{"formula": "Cs2AgVS4(010) slab", "sg": "No. 70", "case": "7.0 Å thick film", "xc": "HSE06", "electron affinity [eV]": 2.51}
{"formula": "Rb2Te5", "sg": "C2/m", "case": "(001) surface, 15.3 Å film", "xc": "PBEsol", "electron affinity [eV]": 2.98}
{"formula": "TiSiC2(11-20) slab", "sg": "No. 160", "case": "6.3 Å thick film", "xc": "r2SCAN", "remark": "doubtful: the cells may differ in a second way, such as a distortion that only some of them made, so their differences needn't come from the stated change", "electron affinity [eV]": 3.71}
{"formula": "CsNa2F3(010) slab", "sg": "No. 71", "case": "9.1 Å thick film", "xc": "HSE12s", "electron affinity [eV]": 0.81}
{"formula": "SrAgTaS4(100) slab", "sg": "No. 11", "case": "11.8 Å thick film", "xc": "HSE06", "electron affinity [eV]": 3.85}
{"formula": "ZrS2", "sg": "No. 166", "case": "two-dimensional (2D) nanosheet, 2 monolayers", "xc": "r2SCAN+D3(BJ)", "electron affinity [eV]": 5.37}
{"formula": "Sn2OFBr", "sg": "Cmme", "case": "(110) surface, 5.1 Å film", "xc": "HISS", "electron affinity [eV]": 2.30}
{"formula": "ZnBi2F8(010) slab", "sg": "No. 12", "case": "3.7 Å thick film", "xc": "r2SCAN+D3(BJ)", "electron affinity [eV]": 3.29}
{"formula": "MgCdSe2", "sg": "Cm", "case": "(010) surface, 6.4 Å film", "xc": "LDA", "electron affinity [eV]": 3.97}
{"formula": "CdS(11-20) slab", "sg": "No. 160", "case": "8.2 Å thick film", "xc": "HSE06", "electron affinity [eV]": 3.93, "measured": "CdS (P63mc): electron affinity = 4.5 eV"}
{"formula": "Zr2TiS3Se3", "case": "tin atom occupying a zirconium lattice site (next to 3 S and 3 Se) in a sheet, 1 out of 6", "xc": "r2SCAN", "electron affinity [eV]": 5.77}
{"formula": "ZnTiO3(010) slab", "sg": "No. 36", "case": "13.7 Å thick film", "xc": "PBEsol", "electron affinity [eV]": 3.92}